Simulation summary

MgPdIn (I4mm); r2SCAN+rVV10; net magnetic moment 0.00 μB/atom
K3Cr2O4F4 (C2, #5); r2SCAN+U; net magnetic moment 0.23 μB/atom
CuGe4P3 (R3m); GGA-PBE; net magnetic moment 0.00 μB/atom
Cs2MgPb4 (Imm2, #44); GGA-PBE; net magnetic moment 0.00 μB/atom
Pa2Al (R-3m, #166); optB86b-vdW; net magnetic moment 0.00 μB/atom
Rh3IrAl4 (Im-3m, #229); r²SCAN; net magnetic moment 0.00 μB/atom
Ca5Ni13Ga2 (P-3m1, #164); r2SCAN+rVV10 (remark: the magnetic order is undecided); net magnetic moment 0.14 μB/atom
LaGdAl4 (F-43m, #216); r²SCAN; net magnetic moment 1.29 μB/atom
Fe7Co4Si5 (Amm2, #38); GGA-PBE; net magnetic moment 0.99 μB/atom
LuThPd2 (Amm2); GGA-PBE; net magnetic moment 0.00 μB/atom
MnCl2 (I-42d, #122); r2SCAN+U; net magnetic moment 0.00 μB/atom
K3FeO5 (I4/mcm); r²SCAN; net magnetic moment 0.11 μB/atom
CaLuAlO4 (P4/nmm); r²SCAN; net magnetic moment 0.00 μB/atom
Ba2LaGaS5 (Ima2); r2SCAN+rVV10; net magnetic moment 0.00 μB/atom
CsAgF6 (R-3, #148); r²SCAN; net magnetic moment 0.00 μB/atom
KHgF3 (Pm-3m, #221); r²SCAN; net magnetic moment 0.00 μB/atom
BiTh2ON (P42/mmc); r2SCANh; net magnetic moment 0.00 μB/atom
NbOs2 (P63/mmc); r²SCAN; net magnetic moment 0.00 μB/atom
GdS2 (P4/nmm, #129); GGA-PBE; net magnetic moment 0.00 μB/atom
YNi12Si6 (R-3m); GGA-PBE; net magnetic moment 0.00 μB/atom
α-Ga2O3 (R-3c); r2SCAN+rVV10; net magnetic moment 0.00 μB/atom
Na5NiO2(CO3) (Pmm2, #25); r²SCAN; net magnetic moment 0.00 μB/atom
RbSi3As3 (P2/m); r²SCAN; net magnetic moment 0.00 μB/atom
Cr2F9 (P1, #1); r2SCANh; net magnetic moment 0.27 μB/atom